alpha-gallium nitride, point defect N_Ga, Cs-symmetric defect, net charge +2 by RPBE at r²SCAN's lattice -> d_min(N–N) at the defect 1.401 angstrom
adsorbate-free Cu (111) facet, N atom (in N2; bonded to N, and to Cu of the surface) of reacted N2O (split into N2 (on Cu) and O (on Cu)), 1.14 nm⁻² coverage by r²SCAN+rVV10 (remark: other products may be lower) -> internuclear distance of the nitrogen-nitrogen bond 1.10 angstrom, N–Cu(surf) bond length 2.00 angstrom, height relative to the topmost heavy atom of the surface before adsorption 2.1 angstrom
beta-silicon nitride, point defect N_i, C1 geometry, q = +1 by r2SCAN (remark: the structure may be metastable in r2SCAN) -> N–N bond length at the defect 1.246 angstrom, total spin moment m_spin 0 Bohr magnetons
hydroxylated monoclinic HfO2(-111), with 2.3 terminal OH and 2.3 bridging OH per nm², N atom (bonded to N) of intact adsorbed N2O, coverage 0.76 per nm² by r²SCAN+rVV10 -> internuclear distance of the nitrogen-nitrogen bond 1.12 angstrom, height relative to the topmost heavy atom of the surface before adsorption 1.5 angstrom
HfZrO4 (space group Pc), N on O's site next to N on O's site, polar orthorhombic phase, Hf and Zr in alternate (001) planes, charge +4, at a 4-fold site of O, C1 symmetry by r2SCAN -> N–N bond length at the defect 1.120 angstrom, total spin moment m_spin 0 Bohr magnetons
monoclinic zirconia, N_O–N_O, net charge +4, oxygen site of coordination number 3, defect symmetry C1 by RPBE at r²SCAN's lattice -> N–N bond length at the defect 1.127 angstrom
bare amorphous InGaZnO4, N atom (bonded to N and O) of intact adsorbed N2O, coverage 0.86 per nm² by r²SCAN+rVV10 (remark: one small patch, and a learned potential made the glass) -> internuclear distance of the nitrogen-nitrogen bond 1.13 angstrom, r(N-O) 1.16 angstrom, height relative to the topmost heavy atom of the surface before adsorption 1.2 angstrom
bare C54-TiSi2(001), N atom (bonded to N, and to Si and 2 Ti of the surface; one of 2 alike) of intact adsorbed N2, coverage 0.64 per nm² by r²SCAN+rVV10 (remark: the thin slab distorts; the surface is metastable, as it has a lower form; a bond of the surface opens) -> internuclear distance of the nitrogen-nitrogen bond 1.41 angstrom, N–Si(surf) bond length 1.76 angstrom, shortest N(adsorbate)–Ti(surface) bond length 2.05 angstrom, maximum bond length r_max(N–Ti_surf) 2.27 angstrom, height relative to the topmost heavy atom of the surface before adsorption 0.4 angstrom
Si0.5Ge0.5(100)-(2×1) slab whose dimer atoms each carry one H, N atom (in N2, which has no bond to the surface; bonded to N; one of 2 alike) of reacted N2O (split into N2 (with no bond to the surface) and O (on Si)), 0.82 nm⁻² coverage by r²SCAN+rVV10 (remark: one random arrangement of the alloy; other products may be lower) -> internuclear distance of the nitrogen-nitrogen bond 1.09 angstrom, height relative to the topmost heavy atom of the surface before adsorption 3.0 angstrom